hexagonal La2O3 (P-3m1), vacancy of O next to a vacancy of O, charge -2, spin 1, on the O site with 6 La at a mean 2.73 Å and the O site with 4 La at a mean 2.39 Å, about Cs symmetry, nucleus: La with 6 O at 2.34 to 2.73 Å, 6.73 Å from the atom with the most spin, mean of 2 alike / DD-PBE0 on HSE06 geometries (remark: hardly checked against measurements for such a metal; the orbital term is left out, and may be large; the isotropic part lacks core polarization) / A_iso(¹³⁹La) 12.8 MHz / axial component T of the ¹³⁹La A-tensor (A∥ = a_iso + 2T) 1.01 MHz
amorphous In-Ga-Zn oxide (In:Ga:Zn = 1:2:1), Ga atom (neighbours O at 1.82, 1.84, 1.85 and 1.90 Å; nearest metal Zn at 3.17 Å; 4.66 Å from the defect) at an O vacancy (charge +1; the missing O was bonded to 2 Ga and 1 Zn; nearest metals Zn at 1.8 Å, Ga at 1.8 Å, Ga at 2.9 Å, Ga at 3.2 Å and Ga at 3.2 Å) / HSE06 on r2SCAN geometries (remark: not checked against measurements; a learned potential made the glass; this method's Ga and In couplings were 30 to 70% too small in two measured radicals; the isotropic part lacks core polarization; this form is never the stable one in HSE06) / ⁶⁹Ga Fermi-contact hyperfine constant 29.8 MHz / smallest-magnitude principal value of the ⁶⁹Ga hyperfine tensor 27.6 MHz / ⁶⁹Ga HFC tensor principal value of intermediate magnitude 27.9 MHz / largest-magnitude principal value of the ⁶⁹Ga hyperfine tensor 33.9 MHz